Computed values

Crystal  Space group  System  Functional  Remark  ΔE_F* (r2SCAN) [eV]
(100)-oriented monoclinic GaMoO2 surface  P2/c, monoclinic  -  r2SCAN  -  -1.16
(001)-oriented α-TiAu surface  -  slab: large  r2SCAN  -  -1.03
(0001)-oriented rhombohedral Ni3CoO6 surface  R3, rhombohedral  slab: large  r2SCAN  -  0.59
(001)-oriented monoclinic Ni2PtTe2 surface  P2_1/m, monoclinic  slab: large  r2SCAN  -  0.74
(001)-oriented tetragonal KCu3O4 surface  P4/mmm, tetragonal  slab: large  r2SCAN  -  0.76
FeNiP  Pnma  (210) surface  r2SCAN  -  -0.29
(001)-oriented tetragonal TiGeAs surface  P4/nmm, tetragonal  slab: large  r2SCAN  -  -0.17
rhombohedral ZnAl12  R-3, rhombohedral  slab: large  r2SCAN  -  -1.50
Ti2ZnN  Cmcm  -  r2SCAN  −2.21 eV on another face  -1.67
(0001)-oriented rhombohedral Co5Au2Al6 surface  R-3m, rhombohedral  -  r2SCAN  -  -0.53
(0001)-oriented rhombohedral Ni2PdPt2 surface  R-3m, rhombohedral  slab: large  r2SCAN  -  0.86
(110)-oriented half-Heusler MgCuSb surface  F-43m, cubic  -  r2SCAN  -  -1.92
(001)-oriented tetragonal TiHg2 surface  I4/mmm, tetragonal  slab: large  r2SCAN  -  -0.12
Zr10Ta7C16O2  P-3m1  (0001) surface, slab: large  r2SCAN  -  0.64
(110)-oriented cubic Ru5Al3 surface  Im-3m, cubic  slab: large  r2SCAN  -  -1.06
(0001)-oriented trigonal Ru3Rh surface  P-3m1, trigonal  slab: large  r2SCAN  -  -0.30
(001)-oriented tetragonal Ti2Ru2Pt2Al surface  I4/mmm, tetragonal  slab: large  r2SCAN  -  -0.27
Ti2PtAuBN  P-3m1  (0001) surface  r2SCAN  -  0.73
(0001)-oriented hexagonal iron monogermanide surface  P6/mmm, hexagonal  slab: large  r2SCAN  -  -0.80
Hf7Ir2N6  R-3m  (0001) surface, slab: large  r2SCAN  -  -0.25
(10-14)-oriented rhombohedral molybdenum diboride surface  -  slab: large  r2SCAN  -  -1.38
CoPt3Sn4  Cmce  (110) surface, slab: large  r2SCAN  -  -0.64
(0001)-oriented rhombohedral Ti3Au2N2 surface  R-3m, rhombohedral  slab: large  r2SCAN  -  -0.09
(0001)-oriented trigonal NiPt3 surface  P-3m1, trigonal  slab: large  r2SCAN  -  0.66